First-principles data

r2SCAN+rVV10 predicts that the band of the bend of CH bonded to two C and Ru (mixed with the C-C stretch of CH bonded to two C and Ru; the 4th highest in wavenumber of 5 such; 2 modes per cell) at the reacting site before the step O-Ru(C5H5)* + HCOOH → O-Ru(O2CH)* + CpH (earlier: RuCp2 binds at O-H and loses Cp as CpH) on hydroxylated (101) face of α-cristobalite SiO2 with 4.9 OH nm⁻² present as single silanols (A_cell = 1.6 nm²) (remark: such values missed their lab check in r2SCAN+rVV10) has a minimum harmonic wavenumber among the band's modes of 990 cm⁻¹ and an ω_harm (highest mode of the band) of 1011 cm⁻¹.

ωB97M-V//r2SCAN+rVV10 gives the reaction N2H4 → NHNH2* + H* (dissociative adsorption) on uncovered AlN(10-10) surface (lateral cell area of 0.93 nm²) (remark: not checked against measurements) a pre-reaction adsorption energy, negative when bound of -2.57 eV, a reaction energy ΔE, separated reactants → product of -3.29 eV and a ΔE_rxn from the separated reactants to the product, at the most favourable site found of -3.68 eV.

r2SCAN on r2SCAN+rVV10 geometries gives the reaction Sr-O + NH3 → Sr-NH2 + H-O of one molecule with one Sr-O bond in non-crystalline SrTiO3 (one reaction site selected for a low transition state, bond length 2.54 Å, 6 O on the attacked Sr, 1 Ti and 3 Sr on the leaving O, angles to that bond at O of 98°, 109° and 133°) (remark: not checked against measurements; a learned potential made the glass; other bonds change too; the search is unsure in glasses with a metal) a reactant complex energy with respect to the isolated molecule and the empty glass of -0.05 eV.

PBEsol on HSE06 geometries predicts that a native O interstitial complexed with a native O interstitial in polar orthorhombic HfO2 (Pca2_1) (charge -1, spin 1/2, about C1 symmetry, nucleus: Hf with 9 O at 2.03 to 2.85 Å, 2.08 Å from the atom with the most spin) (remark: this charge is never the stable one; the electron may be partly the host's own) has an atomic spin population (Voronoi partitioning) of -0.009 electrons.

rev-vdW-DF2 gives the reaction Ni(acac)2(g) + SiH3CH3(g) → NiSi(s) + 2 Hacac(g) + 1/5 CH2CCHCCH(g) + 8/5 H2(g) (Hacac: acetylacetone (enol), acac: acetylacetonate) (remark: this method missed its lab check, putting depositions too far uphill) a ΔE_rxn (electronic) of -0.13 eV, a Gibbs free energy of reaction at 200 °C and 1 bar partial pressure of each gas of -1.47 eV, a Gibbs free energy of reaction at 300 °C and 1 bar partial pressure of each gas of -1.72 eV and a Gibbs free energy of reaction at 400 °C and 1 bar partial pressure of each gas of -1.96 eV.

RPBE//rev-vdW-DF2 gives the reaction Al(C2H5)(MeCp)* → Al(C2H5)* + (MeCp)* on Al-terminated D023-ZrAl3(110) (remark: this method puts whole depositions too far uphill) an energy change of the surface reaction, each species adsorbed on its own of -0.49 eV.

RPBE gives a single titanium atom on the (100) face of tungsten (remark: the same calculation in r2SCAN+rVV10 missed its lab check on metal adatoms) an E_ads (vs. isolated atom, negative = bound) of -5.394 eV.

r²SCAN gives a Ga atom (bonded to 4 O; to 5 O without the defect; 2.28 Å from the defect) at an O vacancy holding one H (charge +1; as H on metal; the missing O was bonded to 3 Ga; nearest metals Ga at 1.7 Å, Ga at 2.3 Å, Ga at 2.5 Å, Ga at 2.9 Å and Ga at 3.3 Å) in non-crystalline Ga-Zn oxide of metal composition Ga:Zn = 5:1 (remark: not checked against measurements; a learned potential made the glass; without the cell's charged background, about 0.2 eV higher per unit of positive charge; with the core hole its sign may differ) an initial-state Ga 1s binding energy relative to the average for gallium in the defect-free film of 0.10 eV and an initial-state Ga 1s core-level binding energy shift relative to the same atom in the defect-free structure of 0.24 eV.

transition-state theory on RPBE with PBEsol's prefactor predicts that an isolated Mg adatom at the A step of stepped Pt(111) (square microfacet) (remark: the same calculation in r2SCAN+rVV10 missed its lab check on barriers; the prefactor is assumed, and may be tenfold off) has a kex,down per path (T = 25 °C) of 19000 s⁻¹, a kex,down per path (T = 100 °C) of 860000 s⁻¹, a kex,down per path (T = 250 °C) of 6.6e+07 s⁻¹ and a kex,down per path (T = 400 °C) of 7.4e+08 s⁻¹.

optB88-vdW//rev-vdW-DF2 predicts that SiH3OC(CH3)(CHC(CH3)(O))* → acac* + SiH3* on Rh(100) (acac: acetylacetonate) (remark: the same calculation in rev-vdW-DF2 missed its lab check; it probably has a faster way to split; only an estimate, as no saddle converged; a reactant or product has no intact minimum) has a transition-state energy relative to the gas-phase reactant of -1.13 eV.

GGA-PBEsol predicts that the band of the less bonded N-H stretch of hydrogen-bonded NH2 bonded to Hf and Si (one mode per cell) at the reacting site after the step N-H* + HfCl4 → N-HfCl3* + HCl on β-Si3N4(0001) with 6.0 NH2 and 6.0 NH per nm² (1.5 nm² cell) (remark: such values missed their lab check in r2SCAN+rVV10; the product may have lower forms) has an ω_harm of 3369 cm⁻¹.

r2SCAN+rVV10 predicts that the TaN/Al0.86B0.14N/TaN stack in short circuit ((0001)-oriented wurtzite film, Ta-terminated (111) electrodes) (8 cation planes thick, ordered alloy with zigzag chains of the rarer cation, rock-salt TaN strained to fit the film, single domain, at the interface that the polarization points away from) (remark: not checked against measurements; an interface reacted) has a surface density of contacts between the film's B and the electrode's Ta of 3.6 per nm², a minimum B(film)–Ta(electrode) interatomic distance d_min of 2.89 angstrom and an average contact length d_avg from boron in the film to tantalum in the electrode of 2.94 angstrom.

binary-encounter-Bethe (BEB) theory on G0W0 levels//ωB97X-D3(BJ) predicts that gaseous GaMe(iPr) (name: isopropyl(methyl)gallium) (remark: not checked against measurements) has a kiz (Maxwellian, Te = 2 eV) of 8.4e-16 m³/s, a kiz (Maxwellian, Te = 3 eV) of 4.9e-15 m³/s, a kiz (Maxwellian, Te = 5 eV) of 2.6e-14 m³/s and a kiz (Maxwellian, Te = 10 eV) of 1.2e-13 m³/s.

harmonic transition-state theory on rev-vdW-DF2 predicts that cleavage of Nb(CH3)3Cl2* into Nb(CH3)3Cl* + Cl* on a NbSi2(10-12) slab terminated by Si and pre-covered by 3.3 N(CH3)2 per nm² (lateral cell area: 1.53 nm²) (remark: this method missed its lab check on clean surfaces' barriers; the surface itself rearranges; the search may have missed a lower arrangement of the layer; may be too fast, as any rise to the separated fragments isn't counted) has a decadic logarithm of the reactive sticking coefficient at 300 °C in the absence of blocking by the layer of -3.0.

transition-state theory with Eckart tunneling on ωB97M-V//ωB97X-D3(BJ) predicts that the bimolecular gas-phase exchange WH2Cl3 + SiH4 → WH3Cl2 + SiH3Cl (remark: not checked against measurements; a structure keeps a stray imaginary mode; strong spin-orbit coupling is left out) has a log10(k∞/k_coll) at 100 °C of -13.0, a log10(k∞/k_coll) at 200 °C of -11.3, a log10(k∞/k_coll) at 300 °C of -10.2 and a log10(k∞/k_coll) at 400 °C of -9.4.

r2SCAN+rVV10 gives the reaction OH* + EtSH → SEt* + H2O (surface group's replacement) on hydroxylated hexagonal La2O3(0001) with a surface OH concentration of 10.0 × 10¹⁴ cm⁻² (lateral cell area of 1.20 nm²) (remark: not checked against measurements; a barrierless path may exist; a higher saddle may lie on the way; a lower path may exist; the product isn't quite the equation's; the saddle covers only a later part of the step; the saddle covers only part of the step) an Eb,rev from an intermediate state of 0.06 eV.

binary-encounter-Bethe (BEB) theory on G0W0 levels//ωB97X-D3(BJ) predicts that gaseous AsH2(tBu) (name: (tert-butyl)arsine) (remark: not checked against measurements) has an electron energy E_max at peak ionization cross section of 68 eV.

rev-vdW-DF2 gives the reaction MoCp(CO)2(NO)* → MoCp(CO)(NO)* + CO* on Mo(110) precovered with 6.8 O per nm² (lateral cell area: 1.75 nm²) (remark: the barrier may be too high, as the path starts above the reactants' lowest state) a d(Mo–C) at the transition state for the bond being cleaved of 2.78 angstrom, a magnitude of the imaginary vibrational wavenumber at the saddle point, slab kept rigid of 132 cm⁻¹, a q_Bader(ads) at the TS of -2.80 e and a ΔZPE‡ (forward) of -0.06 eV.

LAK on r2SCAN geometries predicts that a Zn atom (bonded to 4 O; 2.41 Å from the defect) at interstitial H (charge -1; as a hydroxyl; nearest metals Zn at 2.4 Å, In at 2.5 Å, Zn at 2.6 Å, In at 2.8 Å and In at 3.1 Å) in amorphous In-Zn oxide (In:Zn = 2:1) (remark: such values missed their lab check; a learned potential made the glass; metals trap two of the electrons, and in HSE06 such forms are almost never as stable as charge +1; includes a lasting rearrangement of the glass) has a QCC C_Q for Zn-67 of 10.8 MHz.

LAK on r2SCAN geometries predicts that a Ga atom (bonded to 4 O; 3.89 Å from the defect) at an O vacancy (charge 0; the missing O was bonded to 3 Ga; nearest metals Ga at 1.6 Å, Ga at 2.5 Å, Zn at 2.6 Å, Ga at 2.6 Å and Ga at 3.3 Å) in amorphous InGaZnO_x (In/Ga/Zn molar ratio 1/3/2) (remark: such values missed their lab check; a learned potential made the glass) has a ⁷¹Ga C_Q of 17.1 MHz.

rev-vdW-DF2 predicts that the reaction H2* → 2 H* on Al-terminated θ-CuAl2(001) precovered with 4.8 N(CH3)2 per nm² (lateral cell area: 1.46 nm²) (remark: the surface itself rearranges; the search may have missed a lower arrangement of the layer) has a breaking H–H bond length in the transition state of 0.98 angstrom, a magnitude of the imaginary vibrational wavenumber at the saddle point, slab kept rigid of 767 cm⁻¹, a q_Bader(ads) at the TS of -0.65 e and a ΔZPE‡ (forward) of -0.02 eV.

LAK on r2SCAN geometries gives AlAs (F-43m) with Mg on 1.56% of the Al sites (3.4×10²⁰ cm⁻³) (periodic array of neutral dopants, at the undoped r2SCAN lattice, no spin-orbit coupling) (remark: not checked against measurements) a change in energy with doping of the lowest level arising from valence band edge splitting of -0.263 eV, a VBM spectral weight (lowest split component) of 10 %, an Ev(doped) − Ev(undoped) for the second-lowest sublevel of the split edge of 0.060 eV and a share of the valence-band-edge spectral weight in the second-lowest split level of 89 %.

r²SCAN gives an O atom (bonded to 2 In and 3 Zn; 3.36 Å from the defect) at interstitial H (charge -1; as a hydroxyl; nearest metals Zn at 2.5 Å, Zn at 2.5 Å, Zn at 2.6 Å, Zn at 2.7 Å and In at 2.9 Å) in non-crystalline In-Zn oxide of metal composition In:Zn = 1:5 (remark: such values missed their lab check; a learned potential made the glass; it may ionize in a larger cell; metals trap two of the electrons, and in HSE06 such forms are almost never as stable as charge +1; includes a lasting rearrangement of the glass) a NQCC C_Q for ¹⁷O of -1.69 MHz and an electric field gradient asymmetry parameter of 0.86.

GGA-PBEsol predicts that the Sn-decorated (10-13)[1-210] symmetric tilt grain boundary in hcp Ru (GB solute coverage = 1.5 atoms nm⁻²) (remark: the same calculation in r2SCAN missed its lab check) has a ΔE_seg of the lowest-energy segregation site vs. the most stable bulk Ru site (negative = favourable) of -0.85 eV.

optB88-vdW on rev-vdW-DF2 geometries gives an ordered monolayer of the amine C8H19N (R-NH2 → RNH2*, R = octyl) on Re(0001) (clean surface) (5.08 molecules per square nanometre, with 1 in the computational cell) (remark: not checked against measurements) a ΔE_rxn per molecule (vs uncoated surface + gas, negative if favourable) of -1.74 eV.

transition-state theory on r2SCAN+rVV10 gives a single boron atom on the (110) face of aluminum (remark: this method missed its lab check on barriers) a jump rate per path in the next-easiest direction after the easiest at 25 °C of 4e-06 s⁻¹, a jump rate per path in the next-easiest direction after the easiest at 100 °C of 0.020 s⁻¹, a jump rate per path in the next-easiest direction after the easiest at 250 °C of 340 s⁻¹ and a jump rate per path in the next-easiest direction after the easiest at 400 °C of 77000 s⁻¹.

PBEsol on HSE06 geometries predicts that a Sc dopant on an Al site in alpha-Al2O3 (R-3c) (charge +1, spin 1/2, about C1 symmetry, nucleus: Al with 6 O at 1.82 to 2.01 Å, 2.01 Å from the atom with the most spin) (remark: the isotropic part lacks core polarization) has an isotropic component of the aluminum-27 hyperfine interaction of -7.52 MHz and a ²⁷Al anisotropic hyperfine constant b (A∥ = a + 2b) of 0.41 MHz.

r²SCAN predicts that a Zn atom (bonded to 4 O; 2.06 Å from the defect) at an O vacancy (charge +2; the missing O was bonded to 1 Ga and 2 Zn; nearest metals Zn at 2.1 Å, Zn at 2.1 Å, Ga at 2.5 Å, Zn at 2.9 Å and Zn at 3.3 Å) in non-crystalline Ga-Zn oxide of metal composition Ga:Zn = 1:2 (remark: not checked against measurements; a learned potential made the glass; includes a lasting rearrangement of the glass; without the cell's charged background, about 0.2 eV higher per unit of positive charge; with the core hole its sign may differ) has an initial-state Zn 1s binding energy relative to the average for zinc in the defect-free film of 0.06 eV and an initial-state Zn 1s core-level binding energy shift relative to the same atom in the defect-free structure of 0.12 eV.

r2SCAN+rVV10//rev-vdW-DF2 gives the reaction SiH2Cl2* → SiHCl2* + H* on Si-terminated IrSi(011) (axes b < a < c) precovered with 10.2 F per nm² (1.57 nm² cell) (remark: the same calculation in rev-vdW-DF2 missed its lab check on clean surfaces' barriers; the surface itself rearranges; the layer rearranges into a lower form than its reference; an adsorbed state may be short-lived; it may split as it lands; the layer has a lower arrangement that the search missed; counts from the reactant's rearranged layer; the search may have missed a lower arrangement of the layer; may include a further rebuilding of the surface) an activation energy from the adsorbed reactant of 0.40 eV.

PBEsol on r2SCAN geometries predicts that one impact of a neutral 50 eV Ar atom on GaN(0001) with three Cl for every four top Ga atoms (incident along the normal, on a line that passes 1.65 Å from Cl 1.8 Å above the top and 1.91 Å from Cl 1.8 Å above the top, slab at 0 K) (remark: not checked against measurements; a longer run might end differently; one trajectory, not a mean) has an energy of the relaxed post-impact slab and all outgoing species at rest, relative to the initial slab plus the isolated projectile of 9.69 eV.

optB86b-vdW on r2SCAN geometries gives Li hopping between interstitial positions in TaN (tantalum nitride) (P-62m) (remark: not checked against measurements; may not be converged with the cell's size) a transition-state solution energy of Li, highest saddle, vs. elemental bulk Li of 5.65 eV.

HSE06 on r2SCAN geometries gives an In atom (bonded to 6 O; 3.67 Å from the defect) at an O vacancy holding two H (charge 0; as two H on metals; the missing O was bonded to 4 In; nearest metals In at 2.1 Å, In at 2.2 Å, In at 2.4 Å, In at 2.6 Å and In at 3.8 Å) in amorphous InGaZnO_x (In/Ga/Zn molar ratio 3/1/1) (remark: such values missed their lab check, which had only other elements; a learned potential made the glass; the structure isn't a minimum in HSE06) a C_Q(¹¹⁵In) of -217 MHz.